DFT results

At the r²SCAN+rVV10 with HSE06 band edges level, Zr(10-11) on top of SnSe(100) [Pnma] (remark: this method failed a lab check: a barrier's change between two metals on one substrate) shows a Schottky barrier height for electrons of 0.28 eV and a Schottky barrier height for holes of 0.70 eV.

At the r²SCAN+rVV10 level, AlGaAs2(112) [zincblende (110)] covered by ZnSe(110), fit 2 shows an interfacial separation energy per unit area of 1.44 J m-2, a d_min across the interface of 2.40 Å and an interfacial dipole of -0.04 eV.

According to r²SCAN+rVV10, La2Hf2O7(110) covered by VNi3(101) (remark: this method failed a lab check: work of separation) has a work of separation (WoS) of 1.59 J m-2.

According to r²SCAN+rVV10, Ca(111) bonded to B-terminated Mo2B(001) (CuAl2 type) has an interfacial cleavage energy of 2.35 J m-2, a work of adhesion (lesser of the work of separation and twice the metal surface energy) of 1.12 J m-2, a contact angle (CA) of 0 deg and an equilibrium interfacial distance d_0 of 1.97 Å.

At the r²SCAN+rVV10 with HSE06 band edges level, Fe(111) on top of InSe(0001) [P63/mmc] (remark: this method failed a lab check: a barrier's change between two metals on one substrate) shows a Schottky barrier height for electrons of 0.12 eV and a Schottky barrier height for holes of 1.00 eV.

According to r²SCAN, Mo on top of H-terminated diamond(110) has an interface energy E_int of 2.07 J m-2.

According to r²SCAN+rVV10 with HSE06 band edges, a film of AlGaN2(100) [wurtzite (11-20)] on CdCN2(01-12) has a VBO (AlGaN2 − CdCN2) of -0.31 eV and a CBO (AlGaN2 − CdCN2) of 0.49 eV.

According to r²SCAN+rVV10, Os(0001) bonded to HfO2(001) (tetragonal zirconia structure) has an equilibrium interfacial distance d_0 of 1.89 Å.